pair of bare Cu(111) and, as its reference, amorphous TiO2 with 4.1 OH/nm², initial uptake of HfCl4 after the inhibitor trimethoxy(propyl)silane (100 Pa; a layer with a one-molecule gap in each cell wherever it stays), precursor partial pressure 10 Pa by transition-state theory on r2SCAN+rVV10 (no better than guessing on published processes) (remark: this method missed its lab check on sticking probabilities; first steps on ideal surfaces, not a film's selectivity; one patch of a glass that a learned potential made; the limits are for a further step that takes 1 s or no time; this approach missed its lab check on selectivity; uptake on TiO2 may be too high) => lower bound on the uptake rate on Cu(111) relative to that on TiO2 at 150 °C, as log10 -3.0, lower bound on the uptake rate on Cu(111) relative to that on TiO2 at 250 °C, as log10 -5.5, lower bound on the uptake rate on Cu(111) relative to that on TiO2 at 350 °C, as log10 -7.2, upper bound on log10 of the uptake-rate ratio, Cu(111) to TiO2, at 150 °C 0.0, upper bound on log10 of the uptake-rate ratio, Cu(111) to TiO2, at 250 °C 0.0, upper bound on log10 of the uptake-rate ratio, Cu(111) to TiO2, at 350 °C 0.0